Calculated properties

According to DFT-HSE06, the potassium cadmium fluoride K$_6$CdF$_8$ (Fm-3m) has a calculated E$_g$ (direct) of 6.85 eV.